We ran HSE06+D3 on ordered BCl1.5I1.5 (P-6) (pressurized to 1 GPa) and found that its change in cell volume is -16.69 %.
When Nb3Se2Te4 (P3m1) (at 1 GPa) is calculated with r2SCAN+rVV10, the change in cell volume is -2.925 %.